L21 CrCo<sub>2</sub>Ge, -1.5% biaxial strain in the (110) plane; DFT-PBEsol; computed bandgap 0.00 eV
triclinic NaIBr<sub>6</sub> in P-1, No. 2; DFT-r2SCAN (remark: doubtful); hole effective mass (harmonic mean over directions) 0.708 m0
tetragonal GeSb<sub>2</sub>Te<sub>4</sub> in I-4m2, No. 119; DFT-HSE06; computed bandgap 0.00 eV
monoclinic TiZr<sub>2</sub>S<sub>5</sub>Se in Cm, No. 8; rev-vdW-DF2; volume per atom 21.7 Å³ per atom
hexagonal TiMoS<sub>4</sub> in P-6m2, No. 187, +1% biaxial strain in the (0001) plane; DFT-r2SCAN; density of electronic states g(E) within roughly 0.2 eV on either side of the Fermi level 0.311 states/eV per atom
tetragonal BaTa<sub>4</sub>C<sub>6</sub> in P4/mmm, No. 123, +1% uniaxial strain along [110]; DFT-r2SCAN; density of electronic states g(E) within roughly 0.4 eV on either side of the Fermi level 0.487 states/eV per atom; strain energy per atom 0.406 meV per atom; uniaxial tensile stress (negative in compression) 0.777 GPa
tetragonal Ba<sub>2</sub>Ag<sub>4</sub>InSi<sub>3</sub> in P-4m2, No. 115; DFT-PBEsol; compression modulus 70 GPa
hexagonal FeN<sub>3</sub>O<sub>3</sub>Br in P6<sub>3</sub>mc, No. 186, at 3 GPa; r²SCAN+D3(BJ) (remark: doubtful); average electron effective mass 4.68 m0
tetragonal Ba<sub>4</sub>Mg<sub>3</sub>Zn in P4/mmm, No. 123, +2.4% biaxial strain in the (001) plane, other dimensions held; DFT-PBEsol; density of electronic states g(E) within roughly 0.2 eV on either side of the Fermi level 0.838 states/eV per atom; strain energy per atom 5.468 meV per atom; average of the two in-plane principal stresses (tension taken as positive) 0.936 GPa
trigonal In<sub>2</sub>Al<sub>4</sub>As<sub>5</sub>Sb in P3m1, No. 156, at 4 GPa; DFT-HSE06; volume per atom 24.3 Å³ per atom
rhombohedral NaBrF<sub>2</sub> in R-3m, No. 166, at 5 GPa; DFT-HSE06; computed lowest direct band-gap energy E<sub>dir</sub> 2.904 eV; hole effective mass (harmonic mean over directions) 1.005 m0
beta-NaFeO2-type ZnGeN<sub>2</sub>, +2% uniaxial strain along [001]; DFT-r2SCAN; maximum first-shell Ge–neighbour separation r<sub>max</sub> 1.882 Å; average lateral strain -0.395 %
tetragonal Ti<sub>5</sub>WIr<sub>4</sub> in P4/mmm, No. 123; DFT-r2SCAN (remark: doubtful: it includes the strain energy of another functional's geometry); ΔE<sub>f</sub> -0.76 eV atom⁻¹
rhombohedral Li<sub>2</sub>SiSeO<sub>6</sub> in R3, No. 146, on the lattice of Li2SiTeO6; DFT-r2SCAN; hole effective mass (harmonic mean over directions) 3.031 m0; G<sub>H</sub> 49.03 GPa; aggregate Young's modulus Y (VRH) 120.3 GPa; elastic stiffness coefficient c<sub>11</sub> 287.3 GPa; elastic stiffness coefficient c<sub>12</sub> 74.05 GPa
monoclinic Ni<sub>3</sub>Ir<sub>2</sub>PtCu<sub>9</sub> in Cm, No. 8; PET-OMat-S (machine-learned potential); ΔE<sub>f</sub> 0.03 eV atom⁻¹
CaSn2Bi2 in R-3m; r²SCAN+SOC (remark: doubtful: it includes the strain energy of another functional's geometry); ΔE<sub>f</sub> -0.30 eV atom⁻¹
hexagonal LiEuBi in P6<sub>3</sub>/mmc, No. 194, on the lattice of LiBaBi; DFT-PBEsol (remark: doubtful); density of electronic states g(E) within roughly 0.2 eV on either side of the Fermi level 1.411 states/eV per atom
rhombohedral CaBi<sub>3</sub>Fe<sub>3</sub>TiO<sub>12</sub> in R3, No. 146; DFT-r2SCAN; largest on-site spin moment 4.018 Bohr magnetons
CaV2O6 in C2/m, -1.5% uniaxial strain along [010], other dimensions held; DFT-r2SCAN (remark: doubtful); hole effective mass (harmonic mean over directions) 3.362 m0
tetragonal TiCo<sub>4</sub>Ge<sub>3</sub> in I4/mmm, No. 139; AM05; net spin moment 0.30 μB per atom
V2MoSe2Te4 in P3m1; vdW-DF-C09; density of electronic states g(E) within roughly 0.2 eV on either side of the Fermi level 0.326 states/eV per atom; spin polarization near the Fermi level 5.44 %; largest on-site spin moment 1.006 Bohr magnetons
orthorhombic Mn<sub>3</sub>Fe<sub>2</sub>Co<sub>2</sub> in Fmmm, No. 69, at 6 GPa; WC (remark: doubtful: the result may owe much to the strain of another method's geometry); net spin moment 1.66 μB per atom
YCu2Sn2 in P4/nmm, +2% biaxial strain in the (001) plane; r²SCAN+D3(BJ)-ATM (remark: doubtful); density of electronic states g(E) within roughly 0.2 eV on either side of the Fermi level 0.292 states/eV per atom; strain energy per atom 6.377 meV per atom
triclinic C<sub>22</sub>H<sub>32</sub>Se<sub>4</sub> in P-1, No. 2; rVV10; computed bandgap 1.20 eV